bare TiN(100), surface Ti atom (bonded to 5 N, and to I of the adsorbate; 0.1 Å below the adsorbate-free surface's top heavy atom; one of 2 alike) beside the adsorbed product of the step SiH2I2 → SiH2I* + I*, coverage 0.86 per nm²
functional: r2SCAN ΔSCF on r2SCAN+rVV10 geometries
remark: its lab check passed, but had no case like this; the program warned about the relaxation's electronic state; the product may have lower forms
core-level Ti 2p3/2 binding-energy shift (relative to the substrate's own line): 0.21 eV
initial-state part of the Ti 2p3/2 shift (relative to the substrate's own line): 0.32 eV
final-state (screening) part of the Ti 2p3/2 shift (relative to the substrate's own line): -0.11 eV

hydroxylated anatase TiO2(001) at a terminal OH coverage of 4.7 nm⁻², surface Ti atom (bonded to 6 O; 1.4 Å below the adsorbate-free surface's top heavy atom; one of 2 alike) beside intact adsorbed butanal, areal coverage of 0.78 per square nanometer
functional: PBEsol ΔSCF on r2SCAN+rVV10 geometries
remark: the real surface's full reconstruction is left out; at best metastable, as a reacted form is lower; a bond of the surface opens; less sure for a transition metal in a compound
core-level Ti 2p3/2 binding-energy shift (relative to the substrate's own line): 0.11 eV

pristine C54 TiSi2(001), surface Ti atom (bonded to 8 Si, and to Cl of the adsorbate; 0.1 Å above the adsorbate-free surface's top heavy atom; one of 2 alike) beside intact adsorbed MoOCl4, areal coverage of 0.64 per square nanometer
functional: r2SCAN ΔSCF on r2SCAN+rVV10 geometries
remark: its lab check passed, but had no case like this; the thin slab distorts; the surface is metastable, as it has a lower form; partly dissociated, with a bond stretched by over 18%; at best metastable, as a reacted form is lower; may include a change of magnetic state
core-level Ti 2p3/2 binding-energy shift (relative to the substrate's own line): 0.39 eV
final-state (screening) part of the Ti 2p3/2 shift (relative to the substrate's own line): -0.67 eV